Calculated properties

crystal	space group	system	functional	remark	result
bare Mo(110)	-	reaction [C4H9S]* + MoCl5 → Cl* + [C4H9S]MoCl4* at a full inhibitor layer of butanethiol (bound by BuSH → C4H9S* + ½ H2; 5.9 per nm²), less one molecule per cell,, 1.54 nm² cell, gas at 10 Pa	transition-state theory on r2SCAN+rVV10	not checked against measurements; from a constrained structure, not a true saddle; the top may be a constrained point on the way into the layer; with estimated vibrations	log10 of the reactive sticking probability at 400 °C 0.0
α-AlF3(01-12) with one added AlF3 unit	-	ligand transfer F* + SiCl4 → Cl* + SiFCl3, which hands Cl to the added Al atom (originally bonded to 5 F; already with 2 Cl in place of as many F), 1.92 nm² cell	r2SCAN+rVV10	this method missed its lab check on barriers; a higher saddle may lie on the way; other bonds change too; the barrier may be largely the molecule's release from another site	reverse barrier from the adsorbed products 0.81 eV
amorphous SiO$_{2}$ after drying, with exposed, strained Si and a free OH coverage of 1.4 per nm²	-	reaction Ge2H6 → GeH2(GeH3)* + H* (opening one of the surface's Si-O bonds), 1.45 nm² cell	rev-vdW-DF2//r2SCAN+rVV10	r2SCAN+rVV10 missed its lab check on barriers; one patch of a glass that a learned potential made; the slab has a lower form	activation energy from the adsorbed state 0.58 eV; apparent barrier (transition state vs. separated reactants) 0.11 eV
amorphous HfO$_{2}$ with 6.7×10¹⁴ OH/cm²	-	reaction O-H* + HfCp(NMe2)3 → O-Hf(C5H5)(NMe2)2* + HNMe2 (HfCp(NMe2)3 = (cyclopentadienyl)tris(dimethylamido)hafnium) at a full inhibitor layer of acetylacetone (enol) (bound by Hacac + OH* → C5H7O2* + H2O; 3.3 per nm²), 1.19 nm² cell	r2SCAN+rVV10	not checked against measurements; a surface atom is drawn up, over an unknown barrier; one patch of a glass that a learned potential made	final-state energy with products adsorbed, relative to reactants at infinite separation 0.68 eV; reaction energy from the separated reactants to the separated products 0.84 eV
LaCu$_{2}$Ge$_{2}$	I4/mmm, tetragonal	r2SCAN structure	DFT (PBEsol)	-	⟨v$_{F}$⟩ 7.78 ×10⁵ m/s
the gas-phase reaction Rh(iPr-amd)(chd) + NH3 → Rh(NH2)(chd) + HiPr-amd	-	chd: 1,3-cyclohexadiene, iPr-amd: N,N'-diisopropylacetamidinato	ωB97M(2)//PBE0-D3(BJ)	not checked against measurements	ΔH$_{rxn}$ at 298 K 123.0 kJ/mol
RuCl(CO)* dissociation to RuCl* and CO* on the Al-terminated RuAl(100) surface at a precoverage of 5.6 C nm⁻²	-	1.07 nm² cell	RPBE//rev-vdW-DF2	this method puts whole depositions too far uphill; the surface itself rearranges; the layer rearranges into a higher form than its reference, and a lower one may exist	reaction energy for separately adsorbed reactants and products 0.11 eV
F_O in amorphous Ga-Zn oxide (Ga:Zn = 1:5)	-	at an O site originally bonded to Ga at 1.80 Å, Ga at 1.82 Å, Zn at 1.96 Å, Fermi level at the conduction band minimum, against ½F2 and ½O2	HISS	a learned potential made the glass; not checked against measurements; one site in one model; a lower form of another sort isn't counted	E^f (q = +1) 0.71 eV